Compound & Symmetry & Theory & Remark & Result \\
\hline
ZrZnGa2 & P4/mmm & SevenNet-l3i5 (machine-learned potential) & - & elastic stiffness c44 22.88 GPa; Poisson's ratio (Hill) 0.388; polycrystalline P-wave velocity 4.280 km s⁻¹; transverse wave speed c_T in a polycrystalline solid 1.834 km s⁻¹; Debye temperature derived from elastic moduli 240.0 K \\
Li2SnSTe2 & P3m1 & PET-OMAD-S (machine-learned potential) & - & elastic stiffness c44 21.75 GPa; Poisson's ratio (Hill) 0.341; polycrystalline P-wave velocity 3.283 km s⁻¹; transverse wave speed c_T in a polycrystalline solid 1.614 km s⁻¹; Debye temperature derived from elastic moduli 190.7 K \\
ordered Cs0.5Rb0.5LiS & P4mm, no. 99 & PET-MAD-S 1.6 (machine-learned potential) & - & elastic stiffness c44 12.91 GPa; Poisson's ratio (Hill) 0.233; polycrystalline P-wave velocity 3.548 km s⁻¹; transverse wave speed c_T in a polycrystalline solid 2.094 km s⁻¹; Debye temperature derived from elastic moduli 236.7 K \\
ordered MgMnSe0.5Te1.5 & P-4m2, no. 115 & DFT-PBEsol & not the ground state & elastic stiffness c44 15.36 GPa; highest spin moment of any atom 4.362 Bohr magnetons; Poisson's ratio (Hill) 0.377; polycrystalline P-wave velocity 3.683 km s⁻¹; transverse wave speed c_T in a polycrystalline solid 1.637 km s⁻¹; Debye temperature derived from elastic moduli 176.5 K \\
ZrRuCoP2 & I-4m2 & PET-OMat-S (machine-learned potential) & - & elastic stiffness c44 51.36 GPa; Poisson's ratio (Hill) 0.339; polycrystalline P-wave velocity 6.177 km s⁻¹; transverse wave speed c_T in a polycrystalline solid 3.050 km s⁻¹; Debye temperature derived from elastic moduli 425.2 K \\
ordered BaW0.5Mo0.5O4 & I-4, no. 82 & PET-OMat-S (machine-learned potential) & - & elastic stiffness c44 23.56 GPa; Poisson's ratio (Hill) 0.317; polycrystalline P-wave velocity 3.967 km s⁻¹; transverse wave speed c_T in a polycrystalline solid 2.055 km s⁻¹; Debye temperature derived from elastic moduli 263.5 K \\
Zn6SSe4Te & P3m1, no. 156 & PET-MAD-S 1.6 (machine-learned potential) & - & elastic stiffness c44 24.47 GPa; Poisson's ratio (Hill) 0.293; polycrystalline P-wave velocity 4.351 km s⁻¹; transverse wave speed c_T in a polycrystalline solid 2.355 km s⁻¹; Debye temperature derived from elastic moduli 274.6 K \\
CaGa2Sb2O7 & R32 & MACE-MPA-0 (machine-learned potential) & - & elastic stiffness c44 12.68 GPa; Poisson's ratio (Hill) 0.358; polycrystalline P-wave velocity 4.170 km s⁻¹; transverse wave speed c_T in a polycrystalline solid 1.963 km s⁻¹; Debye temperature derived from elastic moduli 257.9 K \\
CsGeO6I & P312, no. 149 & SevenNet-0 (machine-learned potential) & - & elastic stiffness c44 9.57 GPa; Poisson's ratio (Hill) 0.288; polycrystalline P-wave velocity 3.872 km s⁻¹; transverse wave speed c_T in a polycrystalline solid 2.111 km s⁻¹; Debye temperature derived from elastic moduli 270.1 K \\
ScTiP2 & R-3m & MACE-MPA-0 (machine-learned potential) & - & elastic stiffness c44 123.5 GPa; Poisson's ratio (Hill) 0.193; polycrystalline P-wave velocity 8.039 km s⁻¹; transverse wave speed c_T in a polycrystalline solid 4.960 km s⁻¹; Debye temperature derived from elastic moduli 637.3 K \\
SnCdPb4S6 & P-3m1, no. 164 & PET-MAD-S 1.6 (machine-learned potential) & - & elastic stiffness c44 34.67 GPa; Poisson's ratio (Hill) 0.322; polycrystalline P-wave velocity 3.625 km s⁻¹; transverse wave speed c_T in a polycrystalline solid 1.858 km s⁻¹; Debye temperature derived from elastic moduli 211.3 K \\
In2Ru2LaB & P4/mmm, no. 123 & PET-OMat-S (machine-learned potential) & - & elastic stiffness c44 67.07 GPa; Poisson's ratio (Hill) 0.234; polycrystalline P-wave velocity 5.154 km s⁻¹; transverse wave speed c_T in a polycrystalline solid 3.037 km s⁻¹; Debye temperature derived from elastic moduli 375.8 K \\
ZrSi2O6 & P-31m, no. 162 & PET-MAD-S 1.6 (machine-learned potential) & - & elastic stiffness c44 155.5 GPa; Poisson's ratio (Hill) 0.252; polycrystalline P-wave velocity 9.727 km s⁻¹; transverse wave speed c_T in a polycrystalline solid 5.603 km s⁻¹; Debye temperature derived from elastic moduli 877.3 K \\
InSc3O6 & R-3, no. 148 & MACE-MPA-0 (machine-learned potential) & - & elastic stiffness c44 70.50 GPa; Poisson's ratio (Hill) 0.310; polycrystalline P-wave velocity 7.428 km s⁻¹; transverse wave speed c_T in a polycrystalline solid 3.895 km s⁻¹; Debye temperature derived from elastic moduli 557.2 K \\
cesium nitrate (CsNO3) & R3m, no. 160 & SevenNet-0 (machine-learned potential) & - & elastic stiffness c44 7.08 GPa; Poisson's ratio (Hill) 0.328; polycrystalline P-wave velocity 2.873 km s⁻¹; transverse wave speed c_T in a polycrystalline solid 1.454 km s⁻¹; Debye temperature derived from elastic moduli 172.2 K \\
ordered Cd0.8Mg0.2Se0.4Te0.6 & R3m, no. 160 & PET-MAD-S 1.6+D3(BJ) (machine-learned potential) & - & elastic stiffness c44 11.65 GPa; Poisson's ratio (Hill) 0.357; polycrystalline P-wave velocity 3.359 km s⁻¹; transverse wave speed c_T in a polycrystalline solid 1.584 km s⁻¹; Debye temperature derived from elastic moduli 167.8 K \\